Simulation summary

We ran r2SCAN on Cd-site Zn (ZnCd) in Ag2CdSnSe4 (space group Pm, No. 6) (1/4 substitution) and found that its substitution energy is -0.26 eV.
We ran PET-OMat-S (machine-learned potential) on neutral Li at an interstitial site (Li_i) in MgSn2HgTe4 (space group P2/m, No. 10) (32-atom supercell, elemental reference states) and found that its formation energy is -0.90 eV.